According to r2SCAN+rVV10, tantalum(110) grown on Bi₂Se₃O₁₀(111̄) (remark: this method failed a lab check: work of separation) has an interface separation energy of 5.60 J/m2.
According to r2SCAN+rVV10, TiP₂S₆(110) grown on tin dioxide (110) has an interface separation energy of 0.520 J/m2, a shortest interfacial contact distance of 1.63 angstrom and a dipole potential step across the interface of -0.425 eV.
At the r2SCAN+rVV10 level, AlInN₂(100) [wurtzite (11-20)] grown on cesium peroxide (011) shows an interface separation energy of 0.526 J/m2, a shortest interfacial contact distance of 2.21 angstrom and a dipole potential step across the interface of 1.95 eV.
At the r2SCAN+rVV10 level, Pm-3m Ni3Ge(111) on Fm-3m Au(111) shows an interface separation energy of 2.74 J/m2, a shortest interfacial contact distance of 2.54 angstrom and a ΔΦ (Ni₃Ge relative to Au) of -0.268 eV.
According to r2SCAN+rVV10, Im-3m Na(110) on P4/mmm PdHg(101) has an interface separation energy of 1.30 J/m2, a shortest interfacial contact distance of 2.83 angstrom and a ΔΦ (Na relative to PdHg) of -1.76 eV.
According to r2SCAN+rVV10, hafnium nitride (100) grown on lutetium pyrosilicate (010) (remark: this method failed a lab check: work of separation) has an interface separation energy of 1.68 J/m2.
According to r2SCAN+rVV10, titanium aluminide (001) grown on dititanium carbide (100) has an interface separation energy of 3.54 J/m2, a shortest interfacial contact distance of 2.13 angstrom and a ΔΦ (TiAl relative to Ti₂C) of 0.777 eV.
According to r2SCAN+rVV10, tetragonal yttrium disilicide (001) grown on rhenium(0001) has an interface separation energy of 3.78 J/m2, a shortest interfacial contact distance of 2.35 angstrom and a ΔΦ (YSi₂ relative to Re) of -0.509 eV.
At the r2SCAN+rVV10 level, zirconium silicate (110) grown on dicalcium germanide (100) shows an interface separation energy of 0.835 J/m2, a shortest interfacial contact distance of 2.24 angstrom and a dipole potential step across the interface of 1.28 eV.
According to r2SCAN+rVV10, Fm-3m CsF(100) on F-43m ZnTe(100) has an interface separation energy of 0.509 J/m2, a shortest interfacial contact distance of 2.02 angstrom and a dipole potential step across the interface of -2.41 eV.
According to r2SCAN+rVV10, a bilayer of ScHCl has a separation work of 0.240 J/m2, a k_s of 11.8 GPa/nm and a van der Waals gap (nucleus to nucleus) of 3.06 angstrom.
At the r2SCAN+rVV10 level, niobium carbide (100) grown on hafnium nitride (100) shows an interface separation energy of 3.90 J/m2, a shortest interfacial contact distance of 2.20 angstrom and a ΔΦ (NbC relative to HfN) of 1.55 eV.
According to r2SCAN+rVV10, silver chloride (100) grown on ilmenite-type calcium stannate (0001) has an interface separation energy of 0.815 J/m2, a shortest interfacial contact distance of 2.33 angstrom and a dipole potential step across the interface of 2.76 eV.
According to r2SCAN+rVV10, rhodium(100) grown on sodium yttrium sulfide (101̄4), fit 3 (remark: this method failed a lab check: work of separation) has an interface separation energy of 1.82 J/m2.
At the r2SCAN+rVV10 level, zirconium(101̄1) grown on barium orthovanadate (011̄2), fit 3 (remark: this method failed a lab check: work of separation) shows an interface separation energy of 1.48 J/m2.
At the r2SCAN+rVV10 level, I41/amd Zr9S2(001) on Fm-3m YSb(100) shows an interface separation energy of 1.96 J/m2, a shortest interfacial contact distance of 2.90 angstrom and a ΔΦ (Zr₉S₂ relative to YSb) of -0.425 eV.
At the r2SCAN+rVV10 level, Pm-3m TaIr3(100) on Fm-3m Cu(100), fit 2 shows an interface separation energy of 4.11 J/m2, a shortest interfacial contact distance of 2.48 angstrom and a ΔΦ (TaIr₃ relative to Cu) of 0.636 eV.
According to r2SCAN+rVV10, Cmcm YGe(001) on R-3m Sb2Te2Se(0001) (remark: this method failed a lab check: work of separation) has an interface separation energy of 0.737 J/m2.
According to r2SCAN+rVV10, potassium bromide (100) grown on thorium oxytelluride (001) has an interface separation energy of 0.188 J/m2, a shortest interfacial contact distance of 3.70 angstrom and a dipole potential step across the interface of -0.224 eV.
At the r2SCAN+rVV10 level, F-43m CdTe(110) on I4/mmm Sr4As2O(001), fit 2 shows an interface separation energy of 0.651 J/m2, a shortest interfacial contact distance of 2.62 angstrom and a dipole potential step across the interface of 1.59 eV.
At the r2SCAN+rVV10 level, NdSF(001) grown on calcium sulfide (100) shows an interface separation energy of 1.21 J/m2, a shortest interfacial contact distance of 2.68 angstrom and a dipole potential step across the interface of 1.66 eV.
According to r2SCAN+rVV10, P21/c Sr2B2O5(101) on Pc Ag2ZnSiO4(010) has an interface separation energy of 1.10 J/m2, a shortest interfacial contact distance of 2.01 angstrom and a dipole potential step across the interface of -3.13 eV.
At the r2SCAN+rVV10 level, Nb₃B₄(001) grown on PrMg₂(111) shows an interface separation energy of 2.77 J/m2, a shortest interfacial contact distance of 2.92 angstrom and a ΔΦ (Nb₃B₄ relative to PrMg₂) of 1.11 eV.
According to r2SCAN+rVV10, germanium dioxide (101) (rutile type) covered by ruthenium(0001) (remark: this method failed a lab check: a work of adhesion's change between two substrates) has a work of interfacial separation per unit area of 2.07 J/m2, a work of adhesion W_ad (at most 2γ_metal) of 2.07 J/m2 and an equilibrium contact angle of 111 °.